## cubic LiCu$_2$Al (Fm$\bar{3}$m, No. 225)
r2SCAN+rVV10 results
density: 5.45 g/cm³
energy above competing phases: -11 meV/atom
cohesive energy: 3.60 eV/atom
states at Fermi level: 0.26 per eV per atom

## orthorhombic ScTi$_2$Ir$_2$B$_2$ (Cmmm, No. 65)
r²SCAN results
formation energy: -1.03 eV per atom

## trigonal Fe$_5$Co$_4$Si$_3$ (P3m1, No. 156)
r2SCAN, at 300 K with vibrations results
volume at 300 K with vibrations by r2SCAN: 10.92 Å³ per atom

## LiSrSb (P-6m2)
r²SCAN results
density-of-states mass of the holes: 1.48 mₑ
holes' distance to the next band at their edge: 0.00 eV

## NbMoO5(OH) (Pc)
r2SCANh results
computed least direct gap: 3.87 eV
density: 4.34 g/cm³

## orthorhombic Ca$_2$TiO$_4$ (Pbam, No. 55), NSP calculation
r²SCAN results
volume: 12.1 Å³ per atom

## trigonal LaAlSi$_2$ (P$\bar{3}$m1, No. 164)
r²SCAN results
density: 4.24 g/cm³
energy above competing phases: -5 meV/atom
cohesive energy: 4.78 eV/atom
states at Fermi level: 0.29 per eV per atom

## tetragonal TlGe$_2$I$_5$ (I4/mcm, No. 140)
r²SCAN results
computed least direct gap: 1.48 eV

## tetragonal LaZn$_2$Tl$_2$ (I4/mmm, No. 139)
r²SCAN results
volume: 23.7 Å³ per atom

## hexagonal Rb3Bi (P63/mmc)
r2SCAN+rVV10 results
density-of-states mass of the electrons: 0.11 mₑ
electron mass in the lightest direction: 0.08 mₑ
electron mass in the heaviest direction: 0.14 mₑ
electrons' distance to the next band at their edge: 2.16 eV
density-of-states mass of the holes: 6.83 mₑ
hole mass in the lightest direction: 2.47 mₑ

## tetragonal CuGe$_2$P$_2$ (I4$_1$/amd, No. 141)
GGA-PBEsol results
mean linear thermal expansion at 300 K in the full quasi-harmonic approximation by PBEsol: 5.5 10⁻⁶/K
share of the other modes' expansion at 300 K that stiffening modes cancel, by PBEsol: 27 %

## MgO
r2SCAN, averaged at 300 K results
mean hole mass: 2.25 mₑ

## antiperovskite Ca$_3$SbN
r²SCAN results
density: 3.73 g/cm³
energy above competing phases: -130 meV/atom
cohesive energy: 4.02 eV/atom

## Hf2In7C (R-3m)
r²SCAN results
density: 8.49 g/cm³
cohesive energy: 3.99 eV/atom
states at Fermi level: 0.46 per eV per atom

## triclinic AgAu$_3$O$_6$ (P1, No. 1), wavelength: 2090
at 2090 nm, r2SCAN carried to HSE06's gap by Miller's rule results
largest phase-matched effective d at 2090 nm: 30.65 pm/V
phase-matched d²/n³ at 2090 nm: 40.44 pm²/V²
powder's d at 2090 nm: 26.40 pm/V
largest d for like polarisations at 2090 nm: 53.98 pm/V

## BaPtBi (P63/mmc)
r2SCAN+rVV10, from the optical spectrum results
plasma energy of the free electrons: 3.85 eV

## orthorhombic TaWB$_3$ (Cmcm, No. 63)
r2SCAN, from the optical spectrum results
plasma energy of the free electrons: 5.69 eV

## Ba(ClO2)2 (Imm2)
r²SCAN results
volume: 18.6 Å³ per atom

## monoclinic Sb$_2$BrClF$_4$ (Pm, No. 6)
r2SCAN+rVV10 results
density: 4.12 g/cm³
energy above competing phases: 31 meV/atom
cohesive energy: 3.43 eV/atom

## orthorhombic Ce$_2$O$_3$(CO$_3$) (Cmcm, No. 63), NSP calculation
r2SCAN+rVV10 results
volume: 11.4 Å³ per atom

## V$_2$ZnC MAX phase
GGA-PBEsol results
phonon-limited resistivity at 300 K along the best direction: 48.01 μΩ cm
ratio of the highest to the lowest resistivity by direction: 1.08
phonon-limited resistivity at 77 K by Ziman's formula: 5.71 μΩ cm
rise of the phonon-limited resistivity with temperature at 300 K: 0.40 % per K
Drude lifetime of the electrons at 300 K: 18.2 fs
plasma energy in PBEsol: 2.33 eV

## orthorhombic SrAl$_2$SiO$_6$ (Cmcm, No. 63), temperature: 300
Boltzmann equation in r2SCAN results
mean lattice thermal conductivity at 300 K by the Boltzmann equation in r2SCAN: 19.41 W/(m K)

## orthorhombic In$_2$S$_3$ (Fddd, No. 70)
r2SCAN, of the electrons alone, at long wavelengths results
birefringence: 0.048
refractive index: 2.690
experimental value: In2S3 (γ, P-3m1): refractive index 3.06 (300 K, As-doped)

## orthorhombic Nb$_6$Cu$_4$Ga$_3$ (P2$_1$2$_1$2$_1$, No. 19)
r²SCAN results
spin polarisation of the current, negative for the minority spin: 0.0 %
lowest plasma frequency of any direction: 1.13 eV
highest plasma frequency of any direction: 1.39 eV
resistivity times mean free path: 42.2 10⁻¹⁶ Ω m²
resistivity times mean free path, along the best axis: 35.6 10⁻¹⁶ Ω m²
resistivity times mean free path, along the worst axis: 47.4 10⁻¹⁶ Ω m²